Computed values

With transition-state theory on rev-vdW-DF2//r2SCAN+rVV10, we obtain for the reaction O-H* + RuCpEt(CO)2 → O-Ru(C5H5)(CO)2* + C2H6 (RuCpEt(CO)2 = dicarbonyl(cyclopentadienyl)(ethyl)ruthenium) at a full inhibitor layer of (dimethylamino)trimethylsilane (bound by SiMe3(NMe2) + H* → SiC3H9* + C2H7N; 0.7 per nm²) on methylated amorphous SiO2 (a model of SiOCH), with 2.8 Si-CH3 and 1.4 OH per nm² (1.45 nm² cell, gas at 10 Pa) (remark: not checked against measurements; a higher saddle may lie on the way; an unconfirmed saddle; one patch of a glass that a learned potential made; the slab may have a lower form; with estimated vibrations) a log10 of the rate constant of the reaction from the adsorbed state in s⁻¹ (250 °C) of -13.0.